| compound | space group | theory | result |
|---|---|---|---|
| Cr2VO5 | Cc, No. 9 | r²SCAN | density 4.90 g/cm^3; cohesive energy (E_coh) 5.72 eV per atom |
| TlHgF3 | R3c, No. 161 | r²SCAN | clamped-ion permittivity ε_∞ computed with the r2SCAN functional 3.49 |